Q: What does PET-OMAD-S (machine-learned potential) give for Ru3Pt [Pm-3m, cubic]?
A: The transverse wave speed cT in a polycrystalline solid is 3.654 km s⁻¹ and the elastic Debye temperature θD is 503.7 K.

Task: estimate the DFT (r2SCAN) result for CsLiMgTe2 [I-4m2].
Answer: electron effective mass 0.39 mₑ

Task: estimate the DFT (r2SCAN) result for Pd2In3 [P-3m1, trigonal] (+1.2% uniaxial strain along [0001]).
Answer: lowest zone-center optical phonon frequency (negative if imaginary) 90.47 cm-1

Task: estimate the vdW-DF-cx result for SbRuO3 [R3c] (on the lattice of SbCrO3).
Answer: electronic DOS in a window of about ±0.4 eV centered on the Fermi energy 0.584 states/eV per atom